Computed values

- vacancy-ordered double perovskite cesium hexabromostannate(IV): r2SCAN volume per atom 36.8 Å3/atom